PBEsol on HSE06 geometries predicts that a pair made of an Al dopant on a Ti site and H in an interstitial position (Al_Ti–Hᵢ) in rutile titanium dioxide (P4₂/mnm) (charge +1, spin 1/2, about C1 symmetry, nucleus: O with 3 Ti at 1.95 to 2.00 Å, 2.77 Å from the atom with the most spin) has an isotropic hyperfine interaction with the oxygen-17 nucleus of -3.66 MHz, an electron–nuclear dipolar coupling constant T for ¹⁷O (A∥ = A_iso + 2T) of -5.16 MHz, a ¹⁷O C_Q of 1.05 MHz and a N↑ − N↓ in the atom's Voronoi cell of 0.032 electrons.

HSE06 hybrid DFT predicts that a pair made of a Zr dopant on a Si site and a Zr dopant on a Si site (Zr_Si–Zr_Si) in alpha-quartz silica (charge +1, spin 1/2, about C1 symmetry, nucleus: O with 1 Si at 1.62 Å and 1 Zr at 1.93 Å, 2.47 Å from the atom with the most spin) has an isotropic hyperfine interaction with the oxygen-17 nucleus of -19.3 MHz, an electron–nuclear dipolar coupling constant T for ¹⁷O (A∥ = A_iso + 2T) of -11.6 MHz, a ¹⁷O C_Q of -2.62 MHz, a η of 0.08, a N↑ − N↓ in the atom's Voronoi cell of 0.064 electrons and a site-projected net spin of s character (PAW sphere) of 0.003 electrons.

r2SCAN on HSE06 geometries gives Ti on Hf's site next to interstitial H in HfSiO4 (I41/amd) (charge 0, spin 1/2, about C1 symmetry, nucleus: O with 1 Si at 1.62 Å, 1 Hf at 2.11 Å and 1 Ti at 2.17 Å, 2.17 Å from the atom with the most spin) (remark: in a test radical the isotropic part was over 25% off the all-electron value) an isotropic hyperfine interaction with the oxygen-17 nucleus of 2.34 MHz and an electron–nuclear dipolar coupling constant T for ¹⁷O (A∥ = A_iso + 2T) of -0.84 MHz.

DD-PBE0 on HSE06 geometries gives a pair made of a Li dopant on a Ga site and an O-site vacancy (Li_Ga–V_O) in β-gallium oxide (charge -1, spin 1/2, on the O site with 3 Ga at a mean 1.91 Å and the Ga site with 6 O at a mean 2.00 Å, about C1 symmetry, nucleus: O with 3 Ga at 1.85 to 1.91 Å, 3.45 Å from the atom with the most spin) (remark: this charge is never the stable one) an isotropic hyperfine interaction with the oxygen-17 nucleus of -14.2 MHz, an electron–nuclear dipolar coupling constant T for ¹⁷O (A∥ = A_iso + 2T) of -2.23 MHz, a ¹⁷O C_Q of 6.87 MHz and a N↑ − N↓ in the atom's Voronoi cell of 0.018 electrons.

r2SCAN on HSE06 geometries gives a pair made of a F dopant on an O site and an In dopant on a Hf site (F_O–In_Hf) in monoclinic hafnium oxide (P2₁/c) (charge -1, spin 1/2, on the O site with 3 Hf at a mean 2.08 Å, about C1 symmetry, nucleus: O with 2 Hf at 1.97 to 2.06 Å and 1 In at 2.16 Å, 2.16 Å from the atom with the most spin) (remark: this charge is never the stable one; in a test radical the isotropic part was over 25% off the all-electron value) an isotropic hyperfine interaction with the oxygen-17 nucleus of -79.4 MHz and an electron–nuclear dipolar coupling constant T for ¹⁷O (A∥ = A_iso + 2T) of -5.61 MHz.

r2SCAN on HSE06 geometries predicts that a pair made of a N dopant on an O site and a Ta dopant on a Zr site (N_O–Ta_Zr) in baddeleyite (zirconia) (charge -1, spin 1/2, on the O site with 4 Zr at a mean 2.21 Å, about C1 symmetry, nucleus: O with 3 Zr at 2.15 to 2.28 Å and 1 Ta at 2.26 Å, 2.26 Å from the atom with the most spin) (remark: in a test radical the isotropic part was over 25% off the all-electron value) has an isotropic hyperfine interaction with the oxygen-17 nucleus of -2.67 MHz and an electron–nuclear dipolar coupling constant T for ¹⁷O (A∥ = A_iso + 2T) of -2.97 MHz.

r2SCAN on HSE06 geometries predicts that a pair made of an Ag dopant on a Zn site and a N dopant on an O site (Ag_Zn–N_O) in zinc oxide (charge +3, spin 1/2, about Cs symmetry, nucleus: O with 4 Zn at 1.98 to 2.01 Å, 4.82 Å from the atom with the most spin) (remark: in a test radical the isotropic part was over 25% off the all-electron value) has an isotropic hyperfine interaction with the oxygen-17 nucleus of 3.98 MHz and an electron–nuclear dipolar coupling constant T for ¹⁷O (A∥ = A_iso + 2T) of 1.42 MHz.

DD-PBE0 on HSE06 geometries gives Al on Hf's site next to Ga on Hf's site in HfZrO4 (Pc) (polar orthorhombic phase, Hf and Zr in alternate (001) planes, charge -1, spin 1/2, about C1 symmetry, nucleus: O with 1 Al at 1.85 Å and 1 Zr at 2.22 Å, with the most spin) (remark: this charge is never the stable one) an isotropic hyperfine interaction with the oxygen-17 nucleus of -43.7 MHz, an electron–nuclear dipolar coupling constant T for ¹⁷O (A∥ = A_iso + 2T) of -110 MHz, a ¹⁷O C_Q of -11.7 MHz and a N↑ − N↓ in the atom's Voronoi cell of 0.709 electrons.

r2SCAN on HSE06 geometries gives a Br dopant on an O site (Br_O) in bixbyite indium oxide (charge +2, spin 1/2, about C1 symmetry, nucleus: O with 4 In at 2.27 to 2.54 Å and 1 Br at 2.36 Å, with the most spin) (remark: in a test radical the isotropic part was over 25% off the all-electron value) an isotropic hyperfine interaction with the oxygen-17 nucleus of -95.1 MHz and an electron–nuclear dipolar coupling constant T for ¹⁷O (A∥ = A_iso + 2T) of -91.0 MHz.

DD-PBE0 on HSE06 geometries predicts that Al on Ge's site next to Y on Ge's site in alpha-quartz GeO2 (P3121) (charge -1, spin 1/2, about C1 symmetry, nucleus: O with 1 Al at 1.81 Å and 1 Y at 2.22 Å, with the most spin) has an isotropic hyperfine interaction with the oxygen-17 nucleus of -44.0 MHz, an electron–nuclear dipolar coupling constant T for ¹⁷O (A∥ = A_iso + 2T) of -132 MHz, a ¹⁷O C_Q of -16.4 MHz and a N↑ − N↓ in the atom's Voronoi cell of 0.924 electrons.

PBEsol on HSE06 geometries predicts that a pair made of a Hf dopant on an Al site and a N dopant on an O site (Hf_Al–N_O) in theta-alumina (C2/m) (charge -1, spin 1/2, on the Al site with 6 O at a mean 1.93 Å and the O site with 4 Al at a mean 1.93 Å, about Cs symmetry, nucleus: O with 3 Al at 1.78 to 1.83 Å, 3.2 Å from the atom with the most spin) has an isotropic hyperfine interaction with the oxygen-17 nucleus of -109 MHz, an electron–nuclear dipolar coupling constant T for ¹⁷O (A∥ = A_iso + 2T) of -8.78 MHz, a ¹⁷O C_Q of 3.13 MHz and a N↑ − N↓ in the atom's Voronoi cell of 0.077 electrons.

HSE06 hybrid DFT gives a Bi dopant on a La site (Bi_La) in hexagonal lanthanum oxide (P3̄m1) (charge +1, spin 1/2, about C3v symmetry, nucleus: O with 1 Bi at 2.14 Å and 3 La at 2.48 to 2.61 Å, with the most spin, mean of 3 alike) (remark: this charge is never the stable one) an isotropic hyperfine interaction with the oxygen-17 nucleus of -32.9 MHz, an electron–nuclear dipolar coupling constant T for ¹⁷O (A∥ = A_iso + 2T) of -31.9 MHz, a ¹⁷O C_Q of -6.24 MHz, a η of 0.00, a N↑ − N↓ in the atom's Voronoi cell of 0.194 electrons and a site-projected net spin of s character (PAW sphere) of 0.005 electrons.

PBEsol on HSE06 geometries predicts that a pair made of an Al dopant on a Si site and an O-site vacancy (Al_Si–V_O) in zirconium silicate (I4₁/amd) (charge 0, spin 1/2, about Cs symmetry, nucleus: O with 1 Al at 1.72 Å and 2 Zr at 2.05 to 2.22 Å, 1.72 Å from the atom with the most spin, mean of 2 alike) has an isotropic hyperfine interaction with the oxygen-17 nucleus of -12.2 MHz, an electron–nuclear dipolar coupling constant T for ¹⁷O (A∥ = A_iso + 2T) of -3.38 MHz, a ¹⁷O C_Q of 1.33 MHz and a N↑ − N↓ in the atom's Voronoi cell of 0.022 electrons.

r2SCAN on HSE06 geometries gives a Mn dopant on a Mg site (Mn_Mg) in magnesium oxide (charge +2, spin 3/2, about Oh symmetry, nucleus: O with 1 Mn at 1.93 Å and 5 Mg at 2.13 to 2.34 Å, 1.93 Å from the atom with the most spin, mean of 6 alike) (remark: in a test radical the isotropic part was over 25% off the all-electron value) an isotropic hyperfine interaction with the oxygen-17 nucleus of -1.89 MHz and an electron–nuclear dipolar coupling constant T for ¹⁷O (A∥ = A_iso + 2T) of 2.94 MHz.

DD-PBE0 on HSE06 geometries gives a pair made of a C dopant on a N site and a P dopant on a Si site (C_N–P_Si) in sinoite (disilicon dinitride oxide) (charge -1, spin 1/2, about C1 symmetry, nucleus: O with 2 Si at 1.60 to 1.62 Å, 3.87 Å from the atom with the most spin) (remark: this charge is never the stable one) an isotropic hyperfine interaction with the oxygen-17 nucleus of -6.36 MHz, an electron–nuclear dipolar coupling constant T for ¹⁷O (A∥ = A_iso + 2T) of -0.58 MHz, a ¹⁷O C_Q of -5.25 MHz and a N↑ − N↓ in the atom's Voronoi cell of 0.006 electrons.

DD-PBE0 on HSE06 geometries predicts that a pair made of an Al dopant on an Y site and a Si dopant on an Y site (Al_Y–Si_Y) in bixbyite yttrium oxide (charge 0, spin 1/2, on the Y site with 6 O at a mean 2.28 Å and the Y site with 6 O at a mean 2.28 Å, about C1 symmetry, nucleus: O with 1 Si at 1.66 Å and 3 Y at 2.47 to 2.79 Å, 2.72 Å from the atom with the most spin) (remark: this charge is never the stable one) has an isotropic hyperfine interaction with the oxygen-17 nucleus of -35.9 MHz, an electron–nuclear dipolar coupling constant T for ¹⁷O (A∥ = A_iso + 2T) of -2.02 MHz, a ¹⁷O C_Q of -4.00 MHz and a N↑ − N↓ in the atom's Voronoi cell of 0.052 electrons.

DD-PBE0 on HSE06 geometries predicts that a pair made of a N dopant on an O site and a Sb dopant on a Sn site (N_O–Sb_Sn) in rutile tin dioxide (P4₂/mnm) (charge +1, spin 1/2, about Cs symmetry, nucleus: O with 1 Sb at 2.01 Å and 2 Sn at 2.09 to 2.13 Å, 2.62 Å from the atom with the most spin) has an isotropic hyperfine interaction with the oxygen-17 nucleus of 5.29 MHz, an electron–nuclear dipolar coupling constant T for ¹⁷O (A∥ = A_iso + 2T) of -1.40 MHz, a ¹⁷O C_Q of 6.80 MHz and a N↑ − N↓ in the atom's Voronoi cell of -0.001 electrons.